{"formula": "4H-SiC", "sg": "P63mc", "case": "interstitial C next to interstitial H, in its lowest form at each charge", "xc": "DD-r2SCAN", "remark": "not checked against measurements", "lowest principal elastic dipole moment at charge -1 and EF = Ev (positive sign: defect expands the lattice) [eV]": 10.7, "intermediate principal value of the elastic dipole tensor (positive = expansive) for charge state -1, Fermi level at the VBM [eV]": 19.7, "P_max(q = -1, EF = E_VBM), largest eigenvalue of the elastic dipole tensor (positive = expansion) [eV]": 30.2}
{"formula": "alpha-alumina", "case": "Se_O, μ_tot(q = +4) = 0 μB, μ_tot(q = +3) = 1 μB", "xc": "r2SCAN + one-dimensional multiphonon theory with HSE06 coupling", "remark": "it has rearranged away from the named sites; one charge is never the lowest (negative U); an unsure charge correction; the repulsion is overstated; such values missed their lab check badly, and real capture can be far faster", "direct NMP hole capture cross section, 300 K, charge state +3 [cm²]": 8e-24}
{"formula": "Al3Hf", "sg": "I4/mmm", "case": "C on Al's site, the 2b Al site, D022 structure", "xc": "RPBE", "remark": "not checked against measurements", "E_f − E_f,min for C sites, Al-rich limit bounded by zero native defect formation energy [eV]": 1.44, "E_f − E_f,min for C sites, Hf-rich limit bounded by zero native defect formation energy [eV]": 0.72, "defect formation energy relative to the lowest-energy C site, with chemical potentials halfway between their extremes [eV]": 1.08}
{"formula": "a-InGaZnO4 at a low density of 4.75 g/cm³", "case": "In atom (with a share of the trapped electrons; neighbours O at 2.13, 2.14, 2.18 and 2.19 Å; nearest metal Ga at 2.66 Å; 2.27 Å from the defect) at an O vacancy holding one H (charge -1; as H on metal; the missing O was bonded to 1 In and 2 Ga; nearest metals Ga at 1.6 Å, Ga at 1.8 Å, In at 2.3 Å, Zn at 3.2 Å and Zn at 3.2 Å)", "xc": "LAK on r2SCAN geometries", "remark": "such values missed their lab check, which had only other elements; a learned potential made the glass; metals trap two of the electrons, and in HSE06 such forms are almost never as stable as charge +1", "¹¹⁵In quadrupole coupling C_Q (eQV_zz/h) [MHz]": 236, "η (EFG)": 0.26}